Computed values

We ran PW91 on CaBrCl in F-43m (1 + 1 superlattice) and found that its calculated band gap is 4.4 eV.
When RuZrSn<sub>2</sub>O<sub>6</sub> in R3m, #160 is calculated with r2SCAN, the DOS near E<sub>F</sub> (about ±0.4 eV) is 0.266 states/eV per atom, the spin polarization near E<sub>F</sub> is -96.51 % and the maximum local spin moment is 1.438 μB.
We ran MACE-MPA-0 (machine-learned potential) on HgSiN<sub>2</sub> in P3m1, #156 and found that its ΔE<sub>f</sub> is 0.1 eV/atom.
When a sheet of WS2 is calculated with r2SCAN (remark: doubtful: it includes the strain energy of another functional's geometry), the ΔE<sub>f</sub> is -0.9 eV/atom.
We ran PBEsol on ZnCdSSe in P3m1, #156 and found that its effective mass of electrons is 0.10 m0.
When a two-dimensional crystal of BiSbSe<sub>3</sub> (180°-twisted bilayer, Se-on-Bi stacking) is calculated with r2SCAN (remark: doubtful: it includes the strain energy of another functional's geometry), the binding energy per unit area between the two layers is 0.031 J/m².
We ran MACE-MPA-0 (machine-learned potential) on SnHfGeSiO<sub>8</sub> in Cmm2, #35 ((1,1) superlattice) and found that its average volume per atom is 11 Å3/atom.
We ran LDA on SnKP in P6<sub>3</sub>mc, #186 (remark: doubtful: it includes the strain energy of another functional's geometry) and found that its ΔE<sub>f</sub> is -0.4 eV/atom.
We ran revTPSS on VTaN<sub>2</sub> in Imm2, #44 and found that its DOS near E<sub>F</sub> (about ±0.4 eV) is 0.128 states/eV per atom.
When BiNaTe<sub>2</sub> in I4<sub>1</sub>/amd, #141 is calculated with r2SCAN, the ΔE<sub>f</sub> is -0.6 eV/atom.
We ran r2SCAN on PtFe<sub>2</sub>B<sub>3</sub> in Cmcm, #63 (remark: not the ground state; doubtful: the average over energy may be far from the value at the Fermi level itself, and can even change the other way) and found that its DOS near E<sub>F</sub> (about ±0.4 eV) is 0.491 states/eV per atom and its spin polarization near E<sub>F</sub> is -37.57 %.
We ran MACE-MPA-0 (machine-learned potential) on Cr<sub>2</sub>Ti<sub>2</sub>CN<sub>3</sub> in Cmmm, #65 ((1,1) superlattice) and found that its compression modulus is 227 GPa.